Compound, Symmetry, Method, Direct absorption at 589 nm [per μm], Efficiency of an ideal solar cell 0.5 μm thick by direct absorption [%]
Ra2MnNpO6, "Fm-3m, no. 225", r²SCAN+U shifted to the HSE06 gap, 0.00, 8.5